Relaxed structures from a DFT study of an O vacancy near the interface of amorphous Al2O3 on β-Ga2O3(-201)

They can include metastable forms and reference structures, such as a clean host or a free molecule. Learned potentials proposed many of the starting structures, and made any amorphous part.

A reaction's end (Al48Ga60HO161, charge +1), relaxed in HSE06:
270
Lattice="10.5862 0 0 0.3246 10.5813 0 0 0 25.3893" pbc="T T T"
Al 0.461 9.958 0.029
Ga 3.527 6.72 0.113
Ga 5.977 8.829 0.081
Ga 9.872 2.295 0.319
Ga 7.87 0.187 0.449
Ga 1.684 4.248 0.442
O 3.375 4.924 0.804
O 5.348 7.077 1.011
O 7.602 9.125 1.029
O 0.972 2.69 1.075
O 0.37 5.505 1.065
O 8.377 6.13 1.139
O 4.751 9.998 1.093
O 9.606 0.503 1.18
O 3.88 1.947 1.241
O 6.159 4.101 1.207
O 6.652 1.486 1.262
O 2.577 7.742 1.266
O 10.484 8.516 1.332
O 1.843 10.459 1.317
O 8.778 3.413 1.395
H 4.971 7.469 1.861
Ga 6.658 5.839 2.035
Ga 4.311 3.758 2.052
Ga 2.053 1.625 2.237
Ga 8.716 8.089 2.198
Ga 3.178 9.312 2.195
Ga 1.058 7.221 2.305
Ga 5.059 0.813 2.429
Ga 7.28 2.895 2.509
Ga 9.443 4.947 2.467
Ga 10.845 10.142 2.637
O 2.748 3.244 3.125
O 7.142 7.382 3.126
O 4.37 8.088 3.243
O 3.32 0.399 3.298
O 5.5 2.576 3.338
O 9.894 6.726 3.254
O 7.661 4.664 3.363
O 2.11 6.05 3.409
O 1.504 8.867 3.409
O 0.629 1.099 3.486
O 9.258 9.487 3.451
O 6.46 10.258 3.492
O 8.342 1.771 3.599
O 10.539 3.926 3.566
Ga 3.974 6.247 3.882
Ga 5.984 8.534 4.029
Ga 1.672 4.402 4.076
Ga 7.784 0.118 4.179
Ga 10.021 2.275 4.18
Ga 9.767 6.883 5.147
Ga 3.211 0.527 5.176
Ga 5.396 2.65 5.221
Ga 7.587 4.766 5.249
Ga 1.41 8.948 5.267
O 4.925 0.951 5.692
O 7.106 3.069 5.73
O 9.298 5.196 5.707
O 0.869 7.272 5.715
O 3.116 9.41 5.69
O 1.513 4.482 5.933
O 3.695 6.595 5.859
O 8.621 8.058 5.949
O 5.88 8.701 5.884
O 7.701 0.258 6.006
O 2.078 1.713 5.974
O 9.888 2.388 6.012
O 4.241 3.836 5.953
O 6.433 5.961 5.951
O 10.818 10.162 5.989
Ga 1.932 6.233 6.938
Ga 4.113 8.332 6.925
Ga 0.519 1.133 7.004
Ga 8.122 2.03 7.036
Ga 2.692 3.254 6.992
Ga 10.31 4.148 7.006
Ga 4.856 5.396 6.951
Ga 7.069 7.492 6.976
Ga 9.252 9.588 6.998
Ga 6.268 10.487 6.991
O 2.532 7.793 7.927
O 4.716 9.894 7.947
O 9.327 0.778 8.011
O 6.548 1.46 7.993
O 0.93 2.903 8.002
O 8.735 3.589 8
O 3.115 5.02 7.993
O 0.365 5.674 7.983
O 5.299 7.132 7.979
O 7.467 9.232 7.992
O 1.565 0.055 8.21
O 3.742 2.181 8.204
O 5.91 4.321 8.202
O 8.11 6.42 8.21
O 10.288 8.519 8.217
Ga 3.256 0.5 8.77
Ga 5.411 2.656 8.799
Ga 7.584 4.769 8.814
Ga 9.799 6.847 8.801
Ga 1.397 8.958 8.779
Ga 9.212 0.901 9.876
Ga 0.806 3.037 9.869
Ga 2.993 5.146 9.866
Ga 5.186 7.248 9.852
Ga 7.362 9.354 9.865
O 0.326 1.346 10.4
O 2.509 3.46 10.4
O 4.689 5.578 10.425
O 6.879 7.674 10.417
O 9.055 9.797 10.409
O 3.137 0.629 10.625
O 8.052 2.104 10.636
O 10.229 4.231 10.634
O 4.019 8.432 10.62
O 1.271 9.082 10.634
O 6.2 10.564 10.612
O 5.309 2.767 10.657
O 7.485 4.887 10.675
O 1.841 6.332 10.668
O 9.683 6.982 10.662
Ga 1.364 0.274 11.633
Ga 6.492 1.523 11.648
Ga 4.652 9.979 11.627
Ga 3.543 2.407 11.669
Ga 8.677 3.651 11.661
Ga 5.707 4.527 11.716
Ga 0.269 5.76 11.689
Ga 7.9 6.626 11.719
Ga 2.467 7.867 11.665
Ga 10.095 8.729 11.671
O 1.99 1.809 12.631
O 10.709 10.289 12.62
O 4.739 1.169 12.716
O 6.936 3.294 12.736
O 4.131 3.959 12.659
O 6.327 6.069 12.7
O 8.53 8.176 12.658
O 2.883 9.607 12.668
O 7.527 0.444 12.839
O 9.721 2.576 12.835
O 9.125 5.411 12.775
O 0.689 7.534 12.786
O 5.689 8.911 12.835
O 1.305 4.674 12.856
O 3.47 6.841 12.951
Ga 9.224 0.899 13.352
Ga 0.828 2.997 13.393
Ga 7.371 9.351 13.415
Ga 2.971 5.148 13.459
Ga 5.166 7.271 13.465
Al 2.796 9.727 14.437
Al 4.672 1.205 14.52
Al 6.889 3.373 14.534
Al 9.144 5.486 14.6
Al 0.561 7.64 14.599
O 4.452 10.149 14.945
O 6.299 1.753 15.002
O 8.544 3.866 15.08
O 0.192 5.973 15.117
O 1.299 0.234 15.151
O 9.086 0.979 15.189
O 0.739 2.897 15.219
O 5.669 4.52 15.21
O 2.164 8.233 15.157
O 2.88 5.036 15.265
O 8.019 6.669 15.317
O 5.346 7.37 15.31
O 7.267 9.488 15.256
O 3.53 2.3 15.364
O 9.987 8.753 15.4
Al 6.437 6.061 15.909
Al 1.858 1.703 16.007
Al 7.311 0.666 16.11
Al 4.061 3.893 16.102
Al 9.646 2.72 16.208
Al 5.566 9.05 16.164
Al 10.498 10.35 16.174
Al 1.365 5.159 16.446
Al 8.456 8.295 16.421
Al 2.339 8.312 16.957
O 5.646 0.121 17.069
O 0.108 1.364 17.124
O 7.973 2.242 17.081
O 10.485 4.167 17.177
O 8.719 10.2 17.237
O 1.504 6.788 17.349
O 6.749 8.08 17.339
O 3.948 9.043 17.263
O 2.655 4.188 17.436
O 6.919 5.25 17.391
O 2.603 1.027 17.549
O 1.033 9.446 17.46
O 5.09 3.524 17.673
O 9.301 7.196 17.704
Al 4.093 0.136 17.914
Al 6.969 3.407 18.079
Al 1.078 0.418 18.278
Al 8.193 5.952 18.354
Al 3.811 4.128 18.726
Al 0.314 7.428 18.674
Al 7.775 0.551 18.803
Al 10.204 4.109 18.901
O 8.454 4.265 18.974
Al 6.622 8.278 19.104
O 6.61 1.929 19.177
O 10.689 5.749 19.546
O 2.096 7.915 19.636
O 4.356 0.447 19.672
O 4.165 5.569 19.68
O 7.468 6.81 19.72
O 4.921 8.344 19.728
O 7.526 9.643 19.709
O 9.11 0.686 19.901
O 0.436 2.878 19.86
O 10.283 8.582 19.923
O 1.14 0.181 19.953
O 3.478 2.953 20.007
Al 3.599 7.185 20.115
Al 5.2 2.079 20.28
Al 1.919 3.067 20.802
Al 1.212 9.111 20.83
Al 4.394 9.716 20.793
Al 10.501 1.28 20.889
Al 9.039 9.61 20.851
O 5.798 3.731 20.996
Al 5.014 5.308 21.343
Al 0.307 5.819 21.285
Al 7.973 6.498 21.387
O 1.645 4.658 21.66
O 9.225 5.24 21.84
O 4.076 6.875 21.81
O 2.895 9.432 21.769
O 8.606 8.037 21.936
O 10.58 10.241 21.919
O 5.383 1.497 21.987
O 1.552 1.836 21.951
O 0.872 7.319 21.991
O 6.397 6.249 22.084
O 5.499 9.33 22.119
O 9.471 2.206 22.241
O 8.124 10.528 22.346
Al 6.138 0.09 22.732
Al 5.595 3.159 22.771
O 4.276 4.437 22.788
Al 5.466 7.642 22.811
Al 8.875 3.736 22.887
Al 2.621 4.759 23.149
Al 9.255 0.638 23.204
O 7.186 3.714 23.513
Al 3.086 9.42 23.547
Al 1.717 1.731 23.667
Al 0.921 7.396 23.709
Al 8.589 8.317 23.674
O 6.872 7.953 24.038
O 3.035 0.541 24.102
O 2.051 3.418 24.155
O 2.138 6.143 24.191
O 9.826 7.053 24.243
O 4.242 8.123 24.219
O 1.515 8.953 24.262
O 0.226 1.036 24.357
O 5.263 2.454 24.43
O 9.741 4.133 24.406
O 9.408 9.734 24.416
O 6.158 10.535 24.485
O 8.252 1.678 24.683
Al 4.46 1.011 25.14
Al 6.829 2.879 25.153
Al 9.575 5.652 25.278
